C on Al's site next to Zr on Al's site in alpha-Al2O3 [R-3c] (charge -1, spin 1/2, about C1 symmetry, nucleus: Al with 6 O at 1.81 to 1.97 Å, 2.68 Å from the atom with the most spin) was studied in HSE06 (remark: this charge is never the stable one; the isotropic part lacks core polarization), where its a_iso(²⁷Al) equals 59.6 MHz and its b(²⁷Al) = (A∥ − A_iso)/2 equals 2.92 MHz.
Within HSE06, S on N's site next to a vacancy of N in wurtzite AlN [P63mc] (charge +1, spin 1/2, about C1 symmetry, nucleus: Al with 3 N at 1.88 to 1.90 Å, 2.67 Å from the atom with the most spin) (remark: the isotropic part lacks core polarization) is found to have an a_iso(²⁷Al) of 119 MHz and a b(²⁷Al) = (A∥ − A_iso)/2 of 15.0 MHz.